First-principles data

clean platinum (111) versus OH-terminated amorphous SiO2 (4.1 OH/nm²), initial uptake of MoCl5 after the inhibitor trimethoxy(propyl)silane (100 Pa; a full layer wherever it stays), p_precursor = 10 Pa
functional: transition-state theory on r2SCAN+rVV10 (no better than guessing on published processes)
remark: this method missed its lab check on sticking probabilities; first steps on ideal surfaces, not a film's selectivity; one patch of a glass that a learned potential made; the limits are for a further step that takes 1 s or no time; the slab has a lower form; this approach missed its lab check on selectivity; uptake on Pt(111) is rough; uptake on SiO2 may be too low
lower limit of log10 of the uptake rate on Pt(111) over that on SiO2 (400 °C): 0.4
upper limit of log10 of the uptake rate on Pt(111) over that on SiO2 (400 °C): 1.8

gaseous IrCp
functional: PW6B95-D3(BJ)//ωB97X-D3(BJ)
remark: the singlet is spin-contaminated, so the true gap may be twice this; strong spin-orbit coupling is left out
energy of the singlet relative to the triplet: 26.3 kJ/mol

O_N in the TaN(001)/a-HfO2/TaN(001) stack, within the electrode, d = 4.5 Å from interface 1, site with 6 Ta bonds, 8.0×10¹³ cm^-2
functional: PBEsol
remark: one site in one model; only its sign was checked against measurements
shift of the electron barrier (positive if the effective work function rises): 0.01 eV

non-crystalline In–Ga–Zn oxide with [In]:[Ga]:[Zn] = 10:1:1, In atom (bonded to 7 O at 2.07 to 2.50 Å), pristine, quenched model 3
functional: HSE06 on r2SCAN geometries
remark: such values missed their lab check, which had only other elements; a learned potential made the glass
quadrupole coupling C_Q of ¹¹⁵In: -245 MHz

cubic BAs, Cr(B), charge state +1, 2 unpaired electrons, free-carrier scattering neglected, defect concentration 1 × 10²⁰ cm⁻³
functional: PBEsol (partly with r2SCAN force constants) + T-matrix and Boltzmann transport
remark: the same calculation in r2SCAN missed its lab check on dopants that give free carriers; leaves out scattering by the defect's spin or reorientation; from a small supercell, whose images affect the defect strongly
lattice thermal conductivity at 300 K (free paths limited by boundaries to 20 nm): 16.8 W/(m K)
lattice thermal conductivity at 300 K (free paths limited by boundaries to 100 nm): 40.4 W/(m K)
lattice thermal conductivity at 300 K (free paths limited by boundaries to 1000 nm): 71.0 W/(m K)

Si(111) with one H on each top Si atom, etch step (*Si)3SiH + H2O(g) + H2O(g) → (*Si)3Si(OH) + H2(g) + H2O(g) (H2O replacing H, with a second H2O as the proton's relay), 1.15 nm^2 surface supercell
functional: r2SCAN+rVV10
length of the new Si-O bond in the product: 1.66 Å

4H-SiC, O(C)-P(Si), 4H polytype, charge +1, on the Si site with 4 C at 1.88 to 1.89 Å and the C site with 4 Si at 1.88 to 1.90 Å, atom: P with 3 C at 1.84 to 1.85 Å, part of the defect
functional: r2SCAN
Bader charge of P (ground state): 1.34 e

AgCa (Cmcm), (010)-oriented single crystal, current in the (010) plane at 90° to [100], completely diffuse boundary scattering at the surfaces
functional: r2SCAN + a Boltzmann size-effect model
remark: not checked against measurements; its bulk resistivity comes from a calculation that missed its lab check
square-wire resistivity at 295 K (5 nm wide): 21.1 μΩ cm
square-wire resistivity at 295 K (10 nm wide): 14.6 μΩ cm
square-wire resistivity at 295 K (20 nm wide): 11.1 μΩ cm

a-Al2O3 (7.2 OH/nm²), reaction [C4H9O3P]H* + MoF6 → [C4H9O3P]MoF5* + HF at a full inhibitor layer of butylphosphonic acid (bound by BuPO3H2 + OH* → PC4H10O3* + H2O; 5.4 per nm²), cell footprint 1.11 nm², gas pressure set to 10 Pa
functional: transition-state theory on optB88-vdW//r2SCAN+rVV10
remark: not checked against measurements; one patch of a glass that a learned potential made; the reference layer relaxed to a lower form; the slab has a lower form; with estimated vibrations
log10 of the net rate per site in s⁻¹, ignoring competing reactions (250 °C): -11.1
log10 of the net rate per site in s⁻¹, ignoring competing reactions (400 °C): -8.7
log10 of the net rate per site in s⁻¹, ignoring competing reactions (550 °C): -7.1

Zn-Hf co-doped wurtzite AlN with 8.33% Zn and 8.33% Hf on the cation sites, (0001) thin film under -1% biaxial strain, one quasirandom Al40Zn4Hf4N48 supercell
functional: PBEsol
remark: not checked against measurements
longitudinal sound speed along c at open circuit: 8.93 km/s

clean AlN(10-10) with adsorbed N2H4, non-dissociative adsorption, θ = 1.08 nm⁻²
functional: rev-vdW-DF2//r2SCAN+rVV10
remark: not checked against measurements
adsorption energy (negative if bound): -2.52 eV

polar orthorhombic ZrO2 (space group 29) with cation-site Al at 18.8% and compensating O vacancies on 4.69% of the O sublattice, fully relaxed, one Zr26Al6O61 special quasirandom structure (SQS), single-domain, x_1 along the long axis and x_3 along P, with P referenced to fluorite
functional: LDA
remark: not checked against measurements; the polar phase is strongly distorted
elastic constant C44: 47 GPa
elastic constant C55: 53 GPa
elastic constant C66: 80 GPa

gas-phase reaction Ir(dmp)3 → Ir(dmp)2 + dmp, dmp: 3-dimethylaminopropyl
functional: a collision-limit estimate on ωB97M(2)//PBE0-D3(BJ)
remark: not checked against measurements
log10 of an upper bound on the high-pressure rate constant in s⁻¹ (200 °C): -10.9
log10 of an upper bound on the high-pressure rate constant in s⁻¹ (300 °C): -5.1
log10 of an upper bound on the high-pressure rate constant in s⁻¹ (400 °C): -0.9

a-InZnO (In:Zn = 5:1), Zn atom (bonded to 5 O at 1.98 to 2.24 Å), pristine, quenched model 1
functional: HSE06 on r2SCAN geometries
remark: such values missed their lab check; a learned potential made the glass
quadrupole coupling C_Q of ⁶⁷Zn: -19.0 MHz

e + RhH(PF3)2 → H + Rh(PF3)2+ + 2e (dissociative ionization, gas phase)
functional: PBE0-D3(BJ)//ωB97X-D3(BJ)
remark: not checked against measurements
thermochemical threshold energy at 0 K: 10.19 eV

initially bare Si0.5Ge0.5(100), with buckled dimers (p(2×2)), after adsorbing 13.1 Br per nm², removal of one surface atom as GeBr4(g), 1.23 nm^2 surface supercell
functional: RPBE//r2SCAN+rVV10
remark: not checked against measurements; a rebuilt layer, which a real surface needn't reach; an upper bound; one random arrangement of the alloy
removal energy (at the easiest site found, with any ligands taken from the surface): -0.47 eV

gas-phase reaction ReCp(CO)2(thf) → ReCp(CO)(thf) + CO, thf: tetrahydrofuran
functional: a collision-limit estimate on CCSD(T)//PBE0-D3(BJ)
remark: not checked against measurements
log10 of an upper bound on the high-pressure rate constant in s⁻¹ (200 °C): -7.9
log10 of an upper bound on the high-pressure rate constant in s⁻¹ (300 °C): -3.4
log10 of an upper bound on the high-pressure rate constant in s⁻¹ (400 °C): -0.2

β-Si3N4 (P63/m), C(Si)-H(i), charge +1, atom: N with 1 H at 1.01 Å and 2 Si at 1.70 Å, 1.0 Å from the defect
functional: r2SCAN
Bader charge of N (ground state): -1.99 e
change in the Bader charge of N (from the perfect crystal): 0.32 e

one Cd atom on defect-free freestanding single-layer 1H-WSe2
functional: r2SCAN+rVV10
remark: this method missed its lab check
binding energy (at its deepest site, against the free atom, positive if bound): 0.22 eV
energy relative to the free atom (at the transition state for passing through): 5.69 eV
energy relative to bulk Cd (at its deepest site): 1.10 eV
energy relative to bulk Cd (at the transition state for passing through): 7.01 eV

ZnO, Mn(Zn), charge +2, spin 3/2, about Cs symmetry, nucleus: O with 1 Mn at 1.77 Å and 3 Zn at 2.13 to 2.14 Å, 1.77 Å from the atom with the most spin
functional: r2SCAN on HSE06 geometries
remark: in a test radical the isotropic part was over 25% off the all-electron value
isotropic ¹⁷O hyperfine coupling a: -4.48 MHz
axial ¹⁷O hyperfine coupling b (A∥ = a + 2b): 5.87 MHz

an isolated pair of neutral Pd and Sb atoms, lowest electronic state found, relative to the separate atoms
functional: scalar-relativistic ωB97M-V
remark: not checked against measurements
interaction energy (0.8 Å apart): 653.3 eV
interaction energy (0.9 Å apart): 410.8 eV
interaction energy (1 Å apart): 265.0 eV
interaction energy (1.1 Å apart): 172.9 eV
interaction energy (1.2 Å apart): 111.5 eV
interaction energy (1.3 Å apart): 70.97 eV

gaseous Fe(allyl)⁺, cation of: (allyl)iron
functional: ωB97M-V//ωB97X-D3(BJ)
remark: a ground state's spin is unsure; spin-contaminated
ground-state spin multiplicity: 3

electron-impact cracking of AsH(CF3) gas to AsH⁺ + CF3 + 2e⁻
functional: B2GP-PLYP-D3(BJ)//ωB97X-D3(BJ)
remark: not checked against measurements
thermochemical threshold energy at 0 K: 11.92 eV

hydroxylated β-Ga2O3(010), with 5.8 terminal OH and 5.8 bridging OH per nm², reaction O-H* + GaEt3 → O-GaEt2* + C2H6 (first ligand exchange), 1.37 nm² cell
functional: ωB97M-V//r2SCAN+rVV10
remark: r2SCAN+rVV10 missed its lab check on barriers; a lower path may exist
activation barrier (from the adsorbed state): 0.88 eV
transition-state energy (relative to the separated reactants): -0.45 eV
reverse barrier (from the adsorbed products): 1.67 eV
overall barrier (largest rise from any state to a later one, desorption included): 0.88 eV

polar orthorhombic (Pca21) ZrO2 with Ge on 6.25% of the cation sites, (111) film at +2% biaxial strain, one quasi-random Zr30Ge2O64 cell, uniform polarization reversal with oxygen crossing the cation planes, through Pbcm
functional: r2SCAN
remark: not checked against measurements; the polar phase is strongly distorted
switching barrier: 201.1 meV per formula unit
energy of the reversed state relative to the start, with the dopants left in place: 8.3 meV per formula unit
spontaneous polarization (half the charge switched along c): 86.3 μC/cm²

the gas-phase dissociative electron attachment e⁻ + ScCp2 → ScCp + Cp⁻
functional: B2GP-PLYP-D3(BJ)//ωB97X-D3(BJ)
remark: not checked against measurements
thermochemical threshold energy at 0 K: 2.82 eV

reaction Rh(Me-amd)* + O* → Rh(CH3NC(CH3)NCH2)* + OH* on Rh(111), Me-amd: N,N'-dimethylacetamidinate
functional: rev-vdW-DF2
remark: this method puts whole depositions too far uphill
reaction energy (each species adsorbed separately): -0.08 eV

hydrogenated amorphous silicon-carbon alloy (a-SiC:H) with 42 at.% H (model composition Si40C44H60), reaction Si-Si + HF → Si-F + H-Si of one molecule with one Si-Si bond, at one 2.49 Å bond picked for a low product, with the attacked Si bonded to 1 H, 2 C and 1 Si, and the leaving Si to 3 C and 1 Si at angles of 98°, 107° and 135° to the bond, with the molecule beside it, before it reacts
functional: r2SCAN+rVV10
remark: the glass is a bond-switching model
distance from the attacked Si to the leaving Si: 2.49 Å
distance from the attacked Si to the molecule's F: 5.36 Å
distance from the molecule's F to the transferred H: 0.96 Å
distance from the leaving Si to the transferred H: 6.70 Å

zinc-blende GaP (F-43m), Sb on Ga's site
functional: HSE06
remark: a charge may not be stable
lowest stable charge: -1 e

CHCHC(CHC)CHCH* → CHCHC(CHC)CHC* + H* on Co(0001)
functional: optB88-vdW//rev-vdW-DF2
remark: the same calculation in rev-vdW-DF2 missed its lab check
activation barrier from the adsorbed reactant: 0.52 eV

gaseous MgMeCl, name: chloro(methyl)magnesium
functional: binary-encounter-Bethe (BEB) theory on Hartree-Fock orbitals with an ωB97M-V threshold
remark: not checked against measurements
peak total electron-impact ionization cross section: 9.15 Å²
electron energy at the peak of the ionization cross section: 64 eV

gaseous Si(CH2CH3)(CH3)3
functional: ωB97X-D3(BJ)
dipole moment: 0.05 D